Calculated properties

With HSE06, we obtain for LaCsTe2 (space group R3m, No. 160) a lattice constant a of 4.736 Å, a lattice constant c of 27.05 Å, a density of 4.997 g/cm³, a mean distance to the nearest neighbour of 3.400 Å and a shortest distance between two atoms of 3.255 Å.

With PBEsol, we obtain for a thin (10-10)-oriented layer of Sn3NiPt2La3 (thickness: approx. 13 Å, indexing: ordered cell) a lattice constant a of 4.077 Å, a lattice constant b of 7.588 Å, a mean distance to the nearest neighbour of 2.843 Å and a height between the outermost atoms of 11.63 Å.

With r2SCAN, we obtain for Zr substituting for Sc in ScTaCr4 (space group F-43m) (1 in 4) a lattice constant a of 6.969 Å, a mean distance from the doped site to its 16 nearest neighbours of 2.930 Å and a change in volume per atom of 0.413 %.

With r2SCAN, we obtain for Ir4Re (space group I4/m, No. 87) a lattice constant a of 6.089 Å, a lattice constant c of 3.849 Å, a density of 22.23 g/cm³, a mean distance to the nearest neighbour of 2.678 Å and a mean distance from Re to its 12 nearest neighbours of 2.710 Å.

With r2SCAN, we obtain for Sb at the Se position (Sb_Se) (6-fold site) in ZrCuCsSe3 (space group Cmcm, No. 63) (1/18 substitution) a lattice constant a of 3.915 Å, a lattice constant b of 16.29 Å, a lattice constant c of 10.29 Å, a mean distance from the doped site to its nearest neighbour of 2.538 Å and a change in volume per atom of 1.068 %.

Calculations on Bi at the Hg position (Bi_Hg) in montroydite (mercuric oxide) (Bi doping level: 12.5%) with r2SCAN+D3(BJ) yield a lattice constant a of 7.002 Å, a lattice constant b of 5.175 Å, a lattice constant c of 3.519 Å and a change in volume per atom of -2.014 %.

Calculations on SnPd7 (space group Fm-3m, No. 225) with r2SCAN yield a lattice constant a of 7.919 Å.

Calculations on Hg at the Ga position (Hg_Ga) in GaCoRuGe (space group F-43m, No. 216) (1/8 substitution) with r2SCAN yield a lattice constant a of 5.913 Å, a mean distance from the doped site to its 8 nearest neighbours of 2.658 Å and a change in volume per atom of 1.565 %.

Calculations on Pb at the Ga position (Pb_Ga) (8-fold site) in Ga3PdPt4La2 (space group C222, No. 21) (1/9 substitution) with r2SCAN yield a lattice constant a of 5.838 Å, a lattice constant b of 5.848 Å, a lattice constant c of 11.56 Å, a mean distance from the doped site to its 8 nearest neighbours of 2.947 Å and a change in volume per atom of 1.623 %.

With r2SCAN, we obtain for Ga2In2S3Te (space group Pm, No. 6) a lattice constant a of 4.943 Å, a lattice constant b of 3.918 Å and a lattice constant c of 10.40 Å.

Calculations on Mn23C6 (space group Fm-3m, No. 225) with r2SCAN (remark: doubtful) yield a lattice constant a of 10.51 Å. In experiments on Mn23C6 (Fm-3m), a = 10.598 Å (cubic).

With r2SCAN, we obtain for Si at the B position (Si_B) in Al6BAs7 (space group R3m, No. 160) (1/4 substitution) a lattice constant a of 3.964 Å, a lattice constant c of 67.65 Å, a mean distance from the doped site to its nearest neighbour of 2.369 Å and a change in volume per atom of 1.221 %.

Calculations on W5Ge4Si6 (space group I4mm) with r2SCAN yield a lattice constant a of 3.257 Å and a lattice constant c of 39.77 Å.

Calculations on InZn4Ag3La2 (space group P-4m2, No. 115) with r2SCAN yield a lattice constant a of 4.393 Å and a lattice constant c of 11.10 Å.

With PBEsol, we obtain for S at the N position (S_N) (5-fold site) in CoCaBaN2 (space group C2/m, No. 12) (S doping level: 12.5%) a lattice constant a of 12.14 Å, a lattice constant b of 5.037 Å, a lattice constant c of 8.221 Å, a mean distance from the doped site to its 2 nearest neighbours of 2.191 Å and a change in volume per atom of 3.924 %.

Calculations on Na at the Ge position (Na_Ge) in chalcopyrite zinc germanium arsenide (Na doping level: 12.5%) with r2SCAN yield a lattice constant a of 5.625 Å, a lattice constant c of 11.55 Å, a mean distance from the doped site to its 4 nearest neighbours of 2.886 Å and a change in volume per atom of 1.256 %.

Calculations on Ag2BiInS4 (space group Pmn21) with r2SCAN yield a lattice constant a of 9.188 Å, a lattice constant b of 6.858 Å and a lattice constant c of 6.538 Å.

With PBEsol, we obtain for Fe2Sr2OSe2F2 (space group I4/mmm, No. 139) a lattice constant a of 4.012 Å, a lattice constant c of 18.56 Å, a density of 5.545 g/cm³, a mean distance to the nearest neighbour of 2.353 Å and a shortest distance between two atoms of 2.006 Å.

With rev-vdW-DF2, we obtain for Cl at the Se position (Cl_Se) (site 1 of 5) in ZrHf3S3Se5 (space group P1, No. 1) (1/10 substitution) a lattice constant a of 3.681 Å, a lattice constant b of 6.371 Å, a lattice constant c of 12.66 Å, a mean distance from the doped site to its 3 nearest neighbours of 2.663 Å and a change in volume per atom of -0.995 %.

Calculations on Ca substituting for Li in ferroelectric LiTaO3 (space group R3c) (1 in 8) with r2SCAN yield a lattice constant a of 5.246 Å, a lattice constant c of 13.74 Å, a mean distance from the doped site to its 6 nearest neighbours of 2.389 Å and a change in volume per atom of 3.644 %.

With r2SCAN, we obtain for Mo at the Al position (Mo_Al) in AlB2 (aluminum diboride) (space group P6/mmm, No. 191) (1/24 substitution) a lattice constant a of 2.992 Å, a lattice constant c of 3.268 Å, a mean distance from the doped site to its 12 nearest neighbours of 2.412 Å and a change in volume per atom of -0.086 %.

Calculations on IrAsTe (space group P2_1/c, No. 14) with r2SCAN yield a lattice constant a of 6.434 Å, a lattice constant b of 6.204 Å and a lattice constant c of 6.415 Å.

With r2SCAN, we obtain for Ba at the Fr position (Ba_Fr) in Fr2HCl (space group R-3m, No. 166) (1/14 substitution) a lattice constant a of 4.770 Å, a lattice constant c of 24.34 Å, a mean distance from the doped site to its 6 nearest neighbours of 2.932 Å and a change in volume per atom of -0.923 %.

Calculations on MoCS (space group Cmc2_1, No. 36) with PBEsol yield a lattice constant a of 3.015 Å, a lattice constant b of 10.10 Å and a lattice constant c of 4.542 Å.